compound	system	theory	remark	stable charge state at the VBM of amorphous Al2O3 [e]	q(EF = E_CBM), a-Al2O3 [e]
an O vacancy with added H near the interface of amorphous Al2O3 on amorphous SiO2	2.6 Å into the amorphous Al2O3 from interface 1	HSE06	one site in one model; shallow levels aren't counted; the passivant doesn't stay bonded at the defect; includes a wider rearrangement of the stack; its depth differs with its charge	3	-1